Simulation summary

rev-vdW-DF2 predicts that the band of the O-H stretch of weakly hydrogen-bonded OH bonded to Si (the higher in wavenumber of 2 such; one mode per cell) at the reacting site before the step In-O-H* + HfCl4 → In-O-HfCl3* + HCl (earlier: InMe3 binds at O-H and loses Me as CH4, then H2O replaces the grafted group's Me with OH, releasing CH4 (twice)) on α-cristobalite SiO$_{2}$(101) with a single-silanol density of 4.9 nm⁻² (1.6 nm² cell) (remark: such values missed their lab check in r2SCAN+rVV10) has an ω$_{harm}$ of 3626 cm⁻¹.